Calculated properties

## (0 1 0)-oriented monoclinic CaNb₂O₆ surface in C2/m, monoclinic, terminated by CaNb₂O₆ over CaNb₂O₆, from the bulk band edges
r2SCAN results
electron affinity: 2.95 eV